First-principles data

CoTe2 (cobalt ditelluride) (Pa-3), (110) slab, slab thickness = 8.9 Å
functional: DFT (r2SCAN)
WF: 4.79 eV